Calculations on an O atom (bonded to 2 In and 2 Zn; 3.38 Å from the defect) at an O vacancy (charge +2; the missing O was bonded to 1 In, 1 Ga and 2 Zn; nearest metals Zn at 2.6 Å, Zn at 2.9 Å, Ga at 3.1 Å, In at 3.1 Å and In at 3.4 Å) in amorphous In-Ga-Zn oxide (In:Ga:Zn = 3:1:2) with DFT (r2SCAN) (remark: not checked against measurements; a learned potential made the glass; includes a lasting rearrangement of the glass; without the cell's charged background, about 0.2 eV higher per unit of positive charge; with the core hole its sign may differ) yield an initial-state O 1s core-level binding energy shift relative to the O average in the defect-free film of 0.17 eV and a change in the atom's initial-state O 1s binding energy on introducing the defect of 0.32 eV.
With r²SCAN+rVV10, we obtain for the etch step *AlCl2 + Cl2(g) → *AlCl2-Cl + Cl (on 1 Al and 1 N) (Cl2 splitting its Cl-Cl bond; once the site has reacted with 2 Cl2) on AlN(10-10) at zero adsorbate coverage (surface area of 0.93 nm² per cell) (remark: the saddle covers only a later part of the step) a change in activation energy on including zero-point energy, with the barrier taken from the path's initial configuration of -0.02 eV and a zero-point correction to the apparent activation barrier, measured from the separated reactants of 0.02 eV.
Calculations on the reaction TiCl4 → TiCl3* + Cl* on amorphous TiO2 with 4.1 OH per nm² (1.46 nm² cell) with r²SCAN+rVV10 (remark: one patch of a glass that a learned potential made) yield a Bader net atomic charge of the reacting O at the saddle point of -1.21 e and a Bader net atomic charge of the reacting Cl at the saddle point of -0.58 e.
With ωB97M-V/SMD//B3LYP-D4, we obtain for the aqueous cleavage of the Nb-N bond of NbO(OH)2-NHNbO(OH)2 (a cluster model of the oxidised surface of a nitride of Nb) by HF2⁻ (3 further explicit waters, etchant at 1 mol/L, a path on which the metal first binds the new group) (remark: this method missed its lab check; the change with temperature is unreliable; the metal has fewer neighbors than in many solids, so may react far more easily than its film; the metal may hold too few waters; ωB97M-V's barriers on metals are below measured ones; forms with a further bridge, which can be much lower, were left out) a ΔG‡ at 80 °C (maximum rise in G from the reactants or any prior minimum) of 36.9 kJ mol⁻¹ and a log10 of the reaction rate per bond in 1/s from the Eyring equation at 80 °C with 1 M etchant of 7.4.
Calculations on an O atom (bonded to 2 Ga and 1 Zn; 3.85 Å from the defect) at an O vacancy holding one H (charge -1; as H on metal; the missing O was bonded to 2 In and 2 Zn; nearest metals In at 1.7 Å, Zn at 1.9 Å, Zn at 2.0 Å, Zn at 2.6 Å and Zn at 3.3 Å) in amorphous phase of In-Ga-Zn-O with 1:1:2 cation stoichiometry with LAK on r²SCAN geometries (remark: such values missed their lab check; a learned potential made the glass; it may ionize in a larger cell; metals trap two of the electrons, and in HSE06 such forms are almost never as stable as charge +1; includes a lasting rearrangement of the glass) yield a ¹⁷O NMR quadrupolar coupling parameter C_Q of -4.08 MHz.
With DFT (LDA), we obtain for Ruddlesden-Popper Sr4Ti3O10 ((001) film at -1% biaxial strain, space group Cmce, the ideal Ruddlesden-Popper cell's axes a ≤ b) (remark: the same calculation in PBEsol on the r2SCAN+rVV10 structure missed its lab check) an optical relative permittivity parallel to a of 5.79, an electronic dielectric constant ε∞ along b of 5.79 and an ε∞ (E ∥ c) of 5.50.
With HSE06 on r²SCAN geometries, we obtain for a Ga atom (bonded to 4 O; 3.67 Å from the defect) (the higher in coupling of 2 such) at an O vacancy holding one H (charge +1; as H on metal; the missing O was bonded to 2 In, 1 Ga and 1 Zn; nearest metals Ga at 2.0 Å, In at 2.0 Å, In at 2.5 Å, Zn at 2.8 Å and Zn at 3.5 Å) in low-density amorphous InGaZnO4 (4.75 g/cm³) (remark: such values missed their lab check; a learned potential made the glass) a ⁷¹Ga quadrupolar coupling constant C_Q of 22.1 MHz.
Calculations on STHs (O-O peroxide defect, q = +2) in a-In-Ga-O (In/Ga = 2/1) (within a few Å of a VBM O site (initial bond lengths: O–Ga 1.94 Å, O–In 2.14 and 2.14 Å), EF = E_CBM, vs. defect-free film) with HISS (remark: a learned potential made the glass; not checked against measurements, and a related check on crystals missed; one site in one model) yield an energy required to form the defect in charge state +2 of 3.37 eV.